Calculated properties

According to optB88-vdW//rev-vdW-DF2, the reaction I2* → 2 I* on Ru/Si-terminated CsCl-type RuSi(110) (remark: the same calculation in rev-vdW-DF2 missed its lab check; no saddle, as the path falls straight to the products; a reactant or product has no intact minimum) has an E_max of the proposed path vs. gas-phase reactant of -2.07 eV. According to RPBE//rev-vdW-DF2, SiH₂I₂(ads) → SiH₂I(ads) + I(ads) on TiSi₂(111) (C54 phase, Si termination, Ti precoverage 17.6 nm⁻²) (A = 1.36 nm²) (remark: no saddle, as the path falls straight to the products; a reactant or product has no intact minimum; further bonds break past the saddle) has an E_max of the proposed path vs. gas-phase reactant of -3.72 eV. At the optB88-vdW//rev-vdW-DF2 level, the O-transfer step from adsorbed N₂O to the Mo(110) surface, N₂O* → N₂* + O* (remark: the same calculation in rev-vdW-DF2 missed its lab check; it probably has a faster way to split; no saddle, as the path falls straight to the products; a reactant or product has no intact minimum) shows an E_max of the proposed path vs. gas-phase reactant of -3.01 eV. At the r²SCAN+rVV10//rev-vdW-DF2 level, the Cl-transfer step from adsorbed Zn(C₂H₅)Cl to the Ru(0001) surface, Zn(C₂H₅)Cl* → Zn(C₂H₅)* + Cl* (remark: the same calculation in rev-vdW-DF2 missed its lab check; no saddle, as the path falls straight to the products; a reactant or product has no intact minimum) shows an E_max of the proposed path vs. gas-phase reactant of -1.76 eV.